Within RPBE//rev-vdW-DF2, HCOO(a) → CO2(a) + H(a) on the Ir(111) surface with a preadsorbed fluorine density of 13.6 atoms/nm² (1.03 nm² surface supercell) (remark: not checked against measurements) is found to have a reaction energy (each species adsorbed separately) of 0.02 eV. Within PBE0-D3(BJ)//ωB97X-D3(BJ), dissociative electron attachment to gas-phase GaCl2(AsH3) producing GaCl2⁻ and AsH3 (remark: not checked against measurements) is found to have a thermochemical threshold energy at 0 K of -2.57 eV. Within HSE, a two-Si-backed N dangling-bond trap near Si3N4 on polar-face GaN (2.4 Å into the amorphous Si3N4 from interface 2, the N face, (000-1), of GaN against Si3N4, total charge 0, reaction: N-H + H′2 → N-H′ + HH′) (remark: one path at one site in one model; an end point may not be fully relaxed; the path dips below its start; not checked against measurements) is found to have an energy of the initial state relative to the neutral passivated site alone and H2 in the gas of 0.43 eV. the hcp Ru(0001) / C2/m CuAl(010) junction (bottom-to-top order, 11:1 surface-cell match, maximum strain 2.7%, 5° twist between close-packed rows of successive crystals) was studied in LAK + Landauer transport (remark: the same calculation in r2SCAN missed its lab check on sharp joins of pure metals; an idealized interface; a lower structure may exist), where its specific resistance equals 3.78 fΩ m², its mean electron reflection probability (incident from the lower Ru) equals 88.0 %, its mean electron reflection probability (incident from the upper CuAl) equals 67.2 % and its Landauer conductance per area equals 0.2053 ×10¹⁵ S/m². a free-standing (100) slab of polar orthorhombic (Pca21) HfO2 with 6 cation layers (polar along c, each face carrying 1 NH3 per 25 Å² surface cell) was studied in r2SCAN+rVV10 (remark: not checked against measurements; sensitive to the arrangement of H), where its mean bond length in cation layer 1 (counted from the face with the higher vacuum level) equals 2.117 Å, its mean bond length in cation layer 2 (counted from the face with the higher vacuum level) equals 2.124 Å, its mean bond length in cation layer 3 (counted from the face with the higher vacuum level) equals 2.127 Å, its mean bond length in cation layer 4 (counted from the face with the higher vacuum level) equals 2.125 Å, its mean bond length in cation layer 5 (counted from the face with the higher vacuum level) equals 2.115 Å and its mean bond length in cation layer 6 (counted from the face with the higher vacuum level) equals 2.071 Å. Within ωB97M-V//ωB97X-D3(BJ), the gas-phase ion-pair formation e⁻ + Ru(C6H6)(chd) → Ru(C6H6)⁻ + chd⁺ + e⁻ (chd: 1,3-cyclohexadiene) (remark: not checked against measurements) is found to have a thermochemical threshold energy at 0 K of 11.05 eV. a Si vacancy with added 4 H near the interface of nitrided SiO2 on 4H-SiC(11-20) (2.2 Å into the 4H-SiC from interface 1) was studied in r²SCAN (remark: one site in one model; a nearby site is lower; a lower state of another sort isn't counted; not checked against measurements), where its binding energy (positive if bound) relative to 4 separate atoms of interstitial H 6.8 Å into the 4H-SiC (Fermi level at the CBM of 4H-SiC) equals 9.78 eV. Within PBEsol on HSE06 geometries, Cu on Hf's site in HfZrO4 (space group Pc) (polar orthorhombic phase, Hf and Zr in alternate (001) planes, charge 0, spin 3/2, about C1 symmetry, nucleus: O with 1 Cu at 2.01 Å, 1 Hf at 2.04 Å and 1 Zr at 2.16 Å, 2.01 Å from the atom with the most spin) (remark: a lower, rearranged state exists) is found to have an isotropic ¹⁷O hyperfine coupling a of -18.5 MHz, an axial ¹⁷O hyperfine coupling b (A∥ = a + 2b) of -8.32 MHz, a quadrupole coupling eQVzz/h of ¹⁷O of -3.73 MHz and a net spin on the atom (in its Voronoi cell) of 0.254 electrons. Within RPBE//rev-vdW-DF2, AlH3F* → AlH3* + F* on Al/Rh-terminated RhAl(110) (remark: this method puts whole depositions too far uphill) is found to have a reaction energy (each species adsorbed separately) of 0.90 eV. A Ni-on-Ga substitution in β-Ga2O3 (charge 0, spin 1/2, on the Ga site with 6 O at a mean 2.00 Å, about C1 symmetry, nucleus: Ni with 6 O at 1.89 to 2.12 Å, part of the defect and with the most spin) was studied in DD-PBE0 on HSE06 geometries (remark: not checked against measurements), where its quadrupole coupling eQVzz/h of ⁶¹Ni equals -48.7 MHz. Within r2SCAN+rVV10//rev-vdW-DF2, dissociation of adsorbed SiF4 into SiF3* and F* on Si-terminated TaSi2(10-12) (remark: not checked against measurements) is found to have a reaction energy (each species adsorbed separately) of -0.18 eV. Within PBEsol (partly with r2SCAN force constants) + T-matrix and Boltzmann transport, a Sn-on-Mg substitution in periclase (MgO) (charge state 0, 1×10²⁰ defects per cm³) (remark: the same calculation in r2SCAN missed its lab check) is found to have a mean phonon-defect scattering rate (2 THz) of 2.8 ns⁻¹, a mean phonon-defect scattering rate (3 THz) of 54 ns⁻¹, a mean phonon-defect scattering rate (4 THz) of 360 ns⁻¹, a mean phonon-defect scattering rate (6 THz) of 110 ns⁻¹, a mean phonon-defect scattering rate (8 THz) of 130 ns⁻¹ and a mean phonon-defect scattering rate (12 THz) of 180 ns⁻¹. Within r2SCAN+rVV10, thiophene adsorbed on amorphous SiO2 with 4.1 OH per nm² (0.69 intact molecules per nm²) (remark: one small patch, and a learned potential made the glass; the surface is metastable, as it has a lower form) is found to have a deformation energy of the surface of 0.02 eV, a deformation energy of the adsorbate of 0.01 eV, an interaction energy of the deformed adsorbate and surface of -0.67 eV and a nonlocal dispersion term of the adsorption energy of -0.36 eV. the gas-phase reaction InCl2(NHiPr) → InCl2 + NHiPr was studied in ωB97M(2)//PBE0-D3(BJ) (remark: not checked against measurements), where its bond dissociation enthalpy at 298 K equals 272.8 kJ/mol. Within RPBE, an O vacancy in the near-interface region of SiO2 on strained Si0.75Ge0.25(001) (matched to Si) (0.9 Å into the Si0.75Ge0.25 from interface 1, total charge 0, reaction: Si-Si + H2 → Si-H + H-Si) (remark: one path at one site in one model; not checked against measurements) is found to have an energy of the transition state relative to the neutral site alone and H2 in the gas of 1.95 eV and an energy of the final state relative to the neutral site alone and H2 in the gas of 0.20 eV. An O atom (neighbours In at 2.10 Å (which has 5 O), Zn at 2.13 Å (4 O), In at 2.13 Å (6 O), In at 2.17 Å (5 O)) in amorphous indium gallium zinc oxide with an atomic ratio of In:Ga:Zn = 4:2:3 (defect-free quenched configuration #3, spectral broadening 1 eV, measured ZnO peak used as the energy calibration standard) was studied in LAK with a full core hole on r2SCAN geometries (remark: such values missed their lab check; a learned potential made the glass), where its onset of the O K-edge absorption (where the cross-section reaches 0.25 Mb) equals 531.60 eV, its centroid of the O K-edge absorption (over 528 to 548 eV) equals 538.47 eV, its peak energy of the O K-edge absorption (1st of 3 peaks) equals 534.0 eV, its peak energy of the O K-edge absorption (2nd of 3 peaks) equals 538.7 eV and its peak energy of the O K-edge absorption (3rd of 3 peaks) equals 542.9 eV. Within PW6B95-D3(BJ)//ωB97X-D3(BJ), an intermediate of the gas-phase ligand exchange IrCp(CO)2 + AlH3 → IrH(CO)2 + AlH2Cp (spin singlet, original and newly formed bonds coexisting) (remark: not checked against measurements) is found to have an enthalpy at 298 K relative to the separated reactants of -62.4 kJ/mol. Within r²SCAN, an In atom (bonded to 5 O; 2.98 Å from the defect) at interstitial H (charge -1; as a hydroxyl; nearest metals Zn at 2.5 Å, Zn at 2.5 Å, Zn at 2.6 Å, Zn at 2.6 Å and In at 2.7 Å) in a-InZnO (In:Zn = 1:2) (remark: not checked against measurements; a learned potential made the glass; it may ionize in a larger cell; metals trap two of the electrons, and in HSE06 such forms are almost never as stable as charge +1; without the cell's charged background, about 0.2 eV higher per unit of positive charge; with the core hole its sign may differ) is found to have an initial-state In 1s binding-energy shift (relative to its element's mean in the defect-free film) of -0.44 eV and an initial-state In 1s binding-energy shift (relative to the same atom without the defect) of -0.32 eV. Within ωB97X-D3(BJ), the abstraction reaction MoO2Cl2 + SiCl3 → MoO2Cl + SiCl4 in the gas phase is found to have a Mo-Cl distance (reacting bond in the first reactant) of 2.24 Å, a Mo-Cl Mayer bond order (reacting bond in the first reactant) of 1.00 and a Hirshfeld charge on the Mo in the first reactant of 0.89 e. Within r2SCAN-D4/SMD//B3LYP-D4 with 12 explicit outer waters, the loss of H⁺ and H2O from [Cu(C2H7O7P2)(H2O)4]⁺ to give [Cu(C2H6O7P2)(H2O)3] in water (ligand, in any protonation state: 1-hydroxyethane-1,1-diphosphonate) (remark: the same calculation in ωB97M-V/SMD missed its lab check; the method's mean absolute error on like measurements is 2.6 log units; a structure keeps a stray imaginary mode) is found to have a pKa at 25 °C of -3.0. Within PBEsol on HSE06 geometries, a B–B defect pair (B(C)–B(Si)) in 4H-SiC (space group P63mc, No. 186) (4H polytype, charge -1, spin 1/2, on the hexagonal site of Si and the quasi-cubic site of C, about Cs symmetry, nucleus: C with 4 Si at 1.88 to 1.91 Å, 3.14 Å from the atom with the most spin, mean of 2 alike) is found to have an isotropic ¹³C hyperfine coupling a of 7.27 MHz, an axial ¹³C hyperfine coupling b (A∥ = a + 2b) of 3.99 MHz and a net spin on the atom (in its Voronoi cell) of 0.037 electrons. Within r²SCAN, a complex of a Ga vacancy and 3 added H near the a-Al2O3/a-InGaZnO4 interface (0.4 angstroms inside the InGaZnO4 (amorphous) from interface 1) (remark: one site in one model; shallow levels aren't counted; includes a wider rearrangement of the stack) is found to have a stable charge with the Fermi level at the VBM of amorphous InGaZnO4 of 4 e and a stable charge with the Fermi level at the CBM of amorphous InGaZnO4 of 0.00 e. Within rev-vdW-DF2, the reaction CH3CH2CC* → CH3CHCC* + H* on Co/Si-terminated CoSi2(110) is found to have a C-H distance in the transition state (breaking bond) of 1.64 Å, a magnitude of the transition state's imaginary frequency (rigid slab) of 734 cm-1, a net Bader charge on the adsorbate in the transition state of -2.21 e and a zero-point correction to the forward barrier of -0.15 eV. Within PBE0-D3(BJ)//ωB97X-D3(BJ), gaseous Mo(allyl)(CO)2 (name: (allyl)dicarbonylmolybdenum) (remark: not checked against measurements) is found to have an anion vertical detachment energy of 2.09 eV.